formula	symmetry	method	result
orthorhombic AuScO3	Cmmm	DFT-r2SCAN	calculated minimum direct band gap 1.26 eV; calculated SOC-corrected band gap 1.00 eV
Na3InPa2Te6	C2/m	DFT-HSE06	calculated minimum direct band gap 0.93 eV
orthorhombic CsNpSbO6	Imma	r2SCAN+U	calculated minimum direct band gap 1.90 eV; calculated SOC-corrected band gap 1.75 eV
orthorhombic SrCaTi2O6	Cmcm	DFT-r2SCAN	calculated minimum direct band gap 2.50 eV
HgCdBr3	C2/m	DFT-HSE06	calculated minimum direct band gap 3.52 eV; calculated SOC-corrected band gap 3.50 eV; calculated minimum vertical band gap in the presence of SOC 3.50 eV
monoclinic Na2PbOsO6	C2/m	DFT-HSE06	calculated minimum direct band gap 0.68 eV; calculated SOC-corrected band gap 0.31 eV; calculated minimum vertical band gap in the presence of SOC 0.53 eV
triclinic AgMoBrCl6	P1	DFT-HSE06	calculated minimum direct band gap 0.88 eV; calculated SOC-corrected band gap 0.75 eV
cubic Ca6Sn2NCl	Fm-3m	DFT-HSE06	calculated minimum direct band gap 0.50 eV; calculated SOC-corrected band gap 0.37 eV; calculated minimum vertical band gap in the presence of SOC 0.37 eV
rhombohedral NaTlSr2Br6	R3	DFT-HSE06	calculated minimum direct band gap 4.88 eV; calculated SOC-corrected band gap 4.63 eV; calculated minimum vertical band gap in the presence of SOC 4.63 eV
tetragonal C10H4Cl8N2Zn	P42nm	DFT-HSE06	calculated minimum direct band gap 4.41 eV; calculated SOC-corrected band gap 4.38 eV
monoclinic Ag2CuMnO4	P2/m	r2SCAN+U	calculated minimum direct band gap 0.18 eV
orthorhombic RaPdF4	Cmc21	DFT-HSE06	calculated minimum direct band gap 3.73 eV
rhombohedral Rb3H6TeO6Cl3	R-3c	DFT-HSE06	calculated minimum direct band gap 5.29 eV; calculated SOC-corrected band gap 5.23 eV; calculated minimum vertical band gap in the presence of SOC 5.26 eV
rhombohedral Na3Tl(NO3)4	R32	DFT-r2SCAN	calculated minimum direct band gap 3.63 eV; calculated SOC-corrected band gap 3.52 eV
orthorhombic LiLaTe2	Pmmn	DFT-HSE06	calculated minimum direct band gap 1.33 eV; calculated SOC-corrected band gap 1.11 eV; calculated minimum vertical band gap in the presence of SOC 1.16 eV
cubic ZnV4S8	F-43m	DFT-HSE06	calculated minimum direct band gap 1.44 eV